{"compound": "silicon vacancy near the interface between SiO2 and Si0.75Ge0.25(110) strained to the Si lattice", "system": "z = 0.8 Å into Si0.75Ge0.25, with z = 0 at interface 2, site surrounded by 1 O and 3 Si nearest neighbours", "method": "TASK", "remark": "one site in one model; shallow levels aren't counted; includes a wider rearrangement of the stack", "charge state with the lowest formation energy at every Fermi level in the Si0.75Ge0.25 gap [e]": 0.00}